Calculated properties

Ga4AlN5 (space group I-4, tetragonal) by DFT (PBEsol) => c13 149.4 GPa, c33 273.9 GPa, c44 156.0 GPa, Poisson's ratio from the Hill-averaged bulk and shear moduli 0.262, empirical-model Hv 16.29 GPa, longitudinal sound velocity v_l (polycrystalline) 7.746 km/s
SrIrGe2 (space group R-3m, rhombohedral) by HSE12s => c13 48.30 GPa, c33 93.19 GPa, c44 44.12 GPa, Poisson's ratio from the Hill-averaged bulk and shear moduli 0.330, longitudinal sound velocity v_l (polycrystalline) 3.966 km/s, polycrystalline transverse sound velocity 1.998 km/s
NaLaTe2 (space group R-3m) by DFT (PBEsol) => c13 19.01 GPa, c33 36.15 GPa, c44 16.03 GPa, Poisson's ratio from the Hill-averaged bulk and shear moduli 0.265, longitudinal sound velocity v_l (polycrystalline) 3.125 km/s, polycrystalline transverse sound velocity 1.767 km/s
Ni2AgGe (space group P4/mmm, tetragonal) by DFT (PBEsol) => c13 169.8 GPa, c33 185.4 GPa, c44 91.16 GPa, Poisson's ratio from the Hill-averaged bulk and shear moduli 0.397, longitudinal sound velocity v_l (polycrystalline) 4.804 km/s, polycrystalline transverse sound velocity 1.986 km/s